{"formula": "PdTe", "sg": "Cmcm", "xc": "r²SCAN", "density of states within about 0.2 eV of the Fermi level [states/eV per atom]": 0.413, "mean Fermi velocity [10⁵ m/s]": 5.772, "Drude plasma energy (mean over directions) [eV]": 4.557, "resistivity times mean free path, ρλ (mean over directions) [10⁻¹⁶ Ω m²]": 17.17}
{"formula": "Al2Nb4MoW5", "sg": "Cm", "xc": "r²SCAN", "density of states within about 0.4 eV of the Fermi level [states/eV per atom]": 0.685, "shear modulus (Hill average) [GPa]": 68.55, "Young's modulus (Hill average) [GPa]": 186.6, "highest zone-centre vibration of the computed cell [cm⁻¹]": 334.6, "energy of mixing from AlNb2Mo3 and AlNb2W3 in the Cmmm structure [meV/atom]": 4.822, "Poisson's ratio (Hill average)": 0.361}
{"formula": "orthorhombic InAl3P4", "sg": "Amm2, #38", "xc": "r²SCAN", "density [g/cm³]": 3.051, "mean distance to the nearest neighbour [Å]": 2.389, "lattice constant a [Å]": 3.946, "lattice constant b [Å]": 7.898, "lattice constant c [Å]": 11.16, "mean distance from the P site to its 4 nearest neighbours [Å]": 2.419}
{"formula": "trigonal AuIn2SnBi", "sg": "P3m1, #156", "xc": "PBEsol", "energy of formation [eV per atom]": -0.04}
{"formula": "orthorhombic CsH2I", "sg": "Pmmn, #59", "case": "(001)-plane biaxial strain: +2.4%, cell clamped out of plane", "xc": "PBEsol", "remark": "without LO-TO splitting", "top optical phonon [cm⁻¹]": 4069}
{"formula": "monoclinic HfPt4S10", "sg": "C2/m, #12", "xc": "rVV10", "volume [Å³ per atom]": 20.3}
{"formula": "tetragonal Ta2NbC2Si", "sg": "I4mm, #107", "xc": "HSE06", "elastic constant C33 [GPa]": 368.6, "elastic constant C44 [GPa]": 87.61, "Poisson's ratio (Hill average)": 0.257, "longitudinal speed of sound in a polycrystal [km/s]": 6.215, "transverse speed of sound in a polycrystal [km/s]": 3.555, "elastic Debye temperature [K]": 488.9}
{"formula": "tetragonal CoNi2", "sg": "I4/mmm, #139", "xc": "r2SCAN+SOC", "density of states within about 0.2 eV of the Fermi level [states/eV per atom]": 0.831, "largest spin moment on one atom [μB]": 1.937, "largest orbital moment on one atom, in size [μB]": 0.084}
{"formula": "rhombohedral ZrS2", "sg": "R-3m, #166", "case": "(0001) in-plane biaxial strain of -1%", "xc": "GW (G₀W₀@r2SCAN)", "calculated band gap [eV]": 1.84, "experimental value": "unstrained ZrS2 (phase not stated): band gap = 1.7 eV (bulk)"}
{"formula": "Ag2IrCuAl2", "sg": "F222", "xc": "PBEsol", "volume [Å³ per atom]": 15.9}
{"formula": "rhombohedral Y2ZnPt3", "sg": "R-3m, #166", "xc": "r²SCAN", "elastic constant C33 [GPa]": 258.7, "elastic constant C44 [GPa]": 33.02, "Poisson's ratio (Hill average)": 0.325, "longitudinal speed of sound in a polycrystal [km/s]": 4.290, "transverse speed of sound in a polycrystal [km/s]": 2.184, "elastic Debye temperature [K]": 276.1}
{"formula": "monoclinic Zn2Ge2Bi3As", "sg": "C2, #5", "xc": "PET-OMAD-S (machine-learned potential)", "shear modulus (Hill average) [GPa]": 18.08, "Young's modulus (Hill average) [GPa]": 47.94, "Poisson's ratio (Hill average)": 0.326, "longitudinal speed of sound in a polycrystal [km/s]": 3.142, "transverse speed of sound in a polycrystal [km/s]": 1.598, "elastic Debye temperature [K]": 174.2}
{"formula": "trigonal NbV2Au9", "sg": "P-3m1, #164", "xc": "PBEsol+SOC", "remark": "doubtful", "density of states within about 0.4 eV of the Fermi level [states/eV per atom]": 1.206, "largest spin moment on one atom [μB]": 2.459, "largest orbital moment on one atom, in size [μB]": 0.057}
{"formula": "monoclinic Ag2CdGeS2Te2", "sg": "C2, #5", "xc": "LDA", "volume [Å³ per atom]": 25.3}
{"formula": "tetragonal BeAuVO4", "sg": "I-4, #82", "case": "in the unit cell of BeAgVO4", "xc": "r²SCAN", "remark": "without LO-TO splitting", "top optical phonon [cm⁻¹]": 880}
{"formula": "Cr2Se3S", "sg": "Cm", "xc": "TASK", "remark": "doubtful: the cells may be in different spin or electronic states, so their differences needn't come from the stated change", "net moment [μB per atom]": 0.67}